Computed values

| compound | space group | functional | bulk modulus B_0 [GPa] |
|---|---|---|---|
| NbCo2Ni | P4/mmm | SevenNet-l3i5 (machine-learned potential) | 232 |
| Sr4In2PN | Amm2 | PET-OMat-S (machine-learned potential) | 29 |
| YSc6N7 | C2/m | PET-MAD-S 1.6 (machine-learned potential) | 185 |
| InGaSeTe | R3m | PET-OMat-S+D3(BJ) (machine-learned potential) | 26 |
| In2ScAlO6 | R3 | DFT (PBEsol) | 181 |
| Si7Ge | P-43m | PET-OMat-S (machine-learned potential) | 84 |
| Sn3GeTe4 | Pm-3m | PET-MAD-S 1.6 (machine-learned potential) | 39 |
| Sn2TiSiO8 | Immm | rigid-ion Morse (force field) | 238 |
| Al3Ag | Pm-3m | DFT (PBE) | 82 |
| Mg3Zn4S3Se4 | Imm2 | PET-OMAD-S (machine-learned potential) | 59 |
| InAl2GaO6 | R3 | MACE-MPA-0 (machine-learned potential) | 192 |
| MgHg3S4 | P3m1 | r²SCAN+D4 | 60 |
| MnFePtNi9 | P4mm | MACE-MPA-0 (machine-learned potential) | 202 |
| Ni2AsBi | P-6m2 | PET-OMat-S (machine-learned potential) | 107 |
| Bi2Sb2Se3S3 | Cm | SevenNet-l3i5+D3(BJ) (machine-learned potential) | 32 |
| InGa5Al2P6Sb2 | Pm | MACE-MPA-0+D3(BJ) (machine-learned potential) | 72 |
| MnFe2 | P-3m1 | PET-OMat-S (machine-learned potential) | 188 |
| In2Ga3AlAs5P | P1 | PET-MAD-S 1.6+D3(BJ) (machine-learned potential) | 65 |
| Nb3VC2N2 | P-6m2 | PET-MAD-S 1.6 (machine-learned potential) | 221 |
| HfZrTiN3 | P3m1 | PET-MAD-S 1.6 (machine-learned potential) | 221 |
| In3PAsSb | P3m1 | MACE-MPA-0 (machine-learned potential) | 49 |
| Ru4Co2Cu2Al7 | Cm | SevenNet-l3i5 (machine-learned potential) | 170 |
| Pt12PdAu2 | C2/m | SevenNet-l3i5 (machine-learned potential) | 228 |
| In4Si3GeO14 | R-3m | DFT (PBE) | 211 |